PET-OMAD-S (machine-learned potential) gives CdZn2Mg2Se4Te (space group Cm, no. 8) (Cm-type order, 50% pairs of dissimilar atoms) an energy difference ΔE with respect to the Cm arrangement having 47% dissimilar-atom pairs of -1.265 meV per atom.